DFT results

* second transition state in the aqueous cleavage of the W-O bond of WO2(OH)-OWO2OH (a cluster model of WO3) by H2O2 (keeping its O-O bond), 3 further explicit waters, etchant at 1 mol/L, a path on which the metal first binds the new group; at this point: H transfer: ωB97M-V/SMD//B3LYP-D4 W-O Wiberg bond order (bond to the leaving group) 0.22, intrinsic atomic orbital charge on the central W 2.05 e, intrinsic atomic orbital charge on the leaving O -0.82 e
* the gas-phase dissociation InMe(OSiMe3) → InMe + OSiMe3: B2GP-PLYP-D3(BJ)//ωB97X-D3(BJ) (remark: not checked against measurements) bond dissociation energy at 0 K 2.75 eV